First-principles data

* parallel-plate capacitor of wurtzite-type Al0.67Sc0.33N(0001) with both W(110) plates grounded, 8 cation planes thick, ordered alloy with zigzag chains of the rarer cation, bcc W strained to fit the film, abrupt single-domain model, with 1 N added for each outermost cation at its top interface, polarized away from the top interface: PBEsol with a finer k-mesh on r2SCAN+rVV10 geometries (remark: not checked against measurements; an electrode reconstructed; includes any change in the interface's reconstruction) energy change from the stoichiometric interface (relative to N2 at 0 K, uncorrected) -0.47 eV per N added